First-principles data

formula & symmetry & system & theory & remark & result \\
\hline
wurtzite GaN & P63mc & interstitial Al, charge +3, no free-carrier scattering, 1e20 defects/cm³, averaged over directions & PBEsol (partly with r2SCAN force constants) + T-matrix and Boltzmann transport & the same calculation in r2SCAN missed its lab check on dopants that give free carriers; the defect's scattering is probably a little low & lattice thermal conductivity at 200 K 105 W/(m K); lattice thermal conductivity at 400 K 58.2 W/(m K); lattice thermal conductivity at 600 K 43.1 W/(m K) \\
La-doped wurtzite GaN with La on 25% of cation sites & - & stress-free, one quasi-random Ga36La12N48 cell, uniform polarization reversal through the layered hexagonal structure & r2SCAN & the same calculation in r2SCAN+rVV10 missed its lab check; real films switch at far lower fields & intrinsic coercive field from the path's steepest slope (forward) 33.4 MV/cm; intrinsic coercive field from the path's steepest slope (backward) 31.8 MV/cm \\
interstitially incorporated In in amorphous Al3O3N & - & charge 0, mean over cells' lowest sites & r2SCAN & a learned potential made the glass; charge or spin leaves the guest in some cells & Bader charge of In 0.56 e; net spin moment 1 μB \\
non-crystalline In-Zn oxide of metal composition In:Zn = 2:1 & - & O atom (bonded to 3 In; 3.87 Å from the defect) at an O vacancy holding two H (charge 0; as two H on metals; the missing O was bonded to 4 In; nearest metals In at 2.1 Å, In at 2.2 Å, In at 2.7 Å, In at 3.0 Å and In at 3.5 Å) & r2SCAN & such values missed their lab check; a learned potential made the glass; the structure isn't a minimum in HSE06 & quadrupole coupling C_Q of ¹⁷O 2.58 MHz; field-gradient asymmetry η 0.63 \\
aminated (001) face of monoclinic-phase HfO2 carrying 3.8 bridge-bonded NH2 and 3.8 bridge-bonded OH per square nanometer, after adsorbing 3.8 molecules of HF per square nanometer & - & 1.05 nm² cell & r2SCAN+rVV10 & a rebuilt layer, which a real surface needn't reach; the starting surface has a lower form & mean Bader charge (added F bonded to 2 Hf) -0.80 e; mean F-Hf bond length (added F bonded to 2 Hf) 2.187 Å \\
one N atom replacing one O atom in a-InGaZnO4 & - & at an O site originally bonded to In at 2.06 Å, Zn at 2.16 Å, In at 2.21 Å, In at 2.24 Å & r2SCAN & a learned potential made the glass; not checked against measurements, and a related check on crystals missed; one site in one model; includes a lasting rearrangement of the glass & transition level above valence band (+1/-1) 0.33 eV \\
gas-phase reaction SiF3(NEtMe) → SiF3 + NEtMe & - & - & a collision-limit estimate on ωB97M(2)//PBE0-D3(BJ) & not checked against measurements & log10 of an upper bound on the high-pressure rate constant in s⁻¹ (200 °C) -29.4; log10 of an upper bound on the high-pressure rate constant in s⁻¹ (300 °C) -20.8; log10 of an upper bound on the high-pressure rate constant in s⁻¹ (400 °C) -14.9 \\
amorphous SiO2 with 4.1 OH per nm² & - & reaction O-H* + MoCp2H2 → O-MoH(C5H5)2* + H2 (MoCp2H2 = bis(cyclopentadienyl)dihydridomolybdenum) at a full inhibitor layer of (dimethylamino)trimethylsilane (bound by SiMe3(NMe2) + H* → SiC3H9* + C2H7N; 2.8 per nm²), less one molecule per cell,, 1.45 nm² cell, gas at 10 Pa & transition-state theory on r2SCAN+rVV10 & not checked against measurements; a spectator ligand has slipped on or left its metal; one patch of a glass that a learned potential made; the slab has a lower form; with estimated vibrations & Arrhenius activation energy of the reaction from the adsorbed state (250 °C) 2.42 eV; log10 of the prefactor of the reaction from the adsorbed state in s⁻¹ (250 °C) 12.7; log10 of the rate constant of the reaction from the adsorbed state in s⁻¹ (250 °C) -10.6; log10 of the reverse rate constant in s⁻¹ (250 °C) -5.5; log10 of the reaction probability per collision (250 °C) -21.9 \\